First-principles data

## Ruddlesden-Popper form of Ca4Hf3O10, stress-free
r²SCAN+rVV10 results
remark: not checked against measurements; the Ruddlesden-Popper cell can't hold tilts that may lower it
energy relative to 3 perovskite CaHfO3 + 1 rock-salt CaO: 350.7 meV per formula unit